According to r2SCAN+rVV10, one Pt atom on free-standing graphene with a single C vacancy under 2% biaxial tensile strain (adsorbed state, relaxed) (remark: this method missed its lab check) has a magnitude of z relative to the sheet midplane of 1.13 Å. According to r2SCAN+rVV10, one Re adatom on free-standing graphene containing a V3 triple vacancy (adsorbed state, relaxed) (remark: this method missed its lab check) has a magnitude of z relative to the sheet midplane of 0.28 Å. According to r2SCAN+rVV10, single Mn adatom on free-standing pristine graphene (adsorbed state, relaxed) (remark: this method missed its lab check) has a magnitude of z relative to the sheet midplane of 2.04 Å. At the r2SCAN+rVV10 level, Ru (single atom) / free-standing pristine 1L 1T-TiS₂ (at the global minimum of the potential energy surface) shows a magnitude of z relative to the sheet midplane of 0.94 Å, an atoms-in-molecules (AIM) charge on Ru of 0.27 e, a μ_Ru (Hirshfeld) of 0.00 Bohr magnetons, a total spin magnetic moment of 0 Bohr magnetons, a shortest Ru-S distance of 2.27 Å and a shortest Ru-Ti distance of 2.31 Å. According to r2SCAN+rVV10, one He atom on free-standing monolayer 1H-WSe2 with two Se vacancies, one in each face and as close as they can be (at the maximum of the minimum-energy path through the sheet) (remark: bonds of the sheet break open) has a separation from the middle plane of the host sheet of 0.34 Å, a lateral distance from the defect center of 1.31 Å, a partial charge on He (Bader) of -0.13 e, a smallest separation between the guest helium and any tungsten atom of the host sheet of 1.83 Å, an average in-plane displacement of the opening's nearest atoms away from the guest of 0.35 Å and a largest shift in position of a sheet atom of 0.41 Å. At the r2SCAN+rVV10 level, one Fe atom on free-standing pristine monolayer 1H-MoS2 (at the transition state for passing through) shows a magnitude of z relative to the sheet midplane of 0.00 Å, an atoms-in-molecules (AIM) charge on Fe of 0.56 e, a μ_Fe (Hirshfeld) of 1.72 Bohr magnetons, a total spin magnetic moment of 2 Bohr magnetons, a shortest Fe-Mo distance of 2.23 Å and a shortest Fe-S distance of 2.37 Å. According to r2SCAN+rVV10, single Nb atom on free-standing graphene with a C monovacancy whose 3 edge atoms are substituted by N (adsorbed state, relaxed) (remark: this method missed its lab check) has a magnitude of z relative to the sheet midplane of 0.75 Å. According to r2SCAN+rVV10, one B atom on free-standing monolayer h-BN with a divacancy (where it lands) has a separation from the middle plane of the host sheet of 0.33 Å, a partial charge on B (Bader) of 1.56 e, a magnetic moment in the PAW sphere of B of 0.23 μB, a smallest separation between the guest boron and any nitrogen atom of the host sheet of 1.44 Å, a largest shift in position of a sheet atom of 0.39 Å and a net magnetic moment of 1 Bohr magnetons.